First-principles data

Formula  Symmetry  System  Theory  Density of states within about 0.4 eV of the Fermi energy [states/eV per atom]
W6Mo  P-1  -  PBEsol  0.507
AlInSTe$_{2}$  -  I$_{\mathrm{Te}}$ (6-fold site) in a sheet, 7.14% I  PBE  0.267
ZrWSb$_{2}$Cl$_{2}$  P-6m2, no. 187  -  AM05  0.444
Ga$_{2}$Hg$_{2}$Se$_{3}$Te  P3m1, no. 156  -  PBE+D3(BJ)  0.429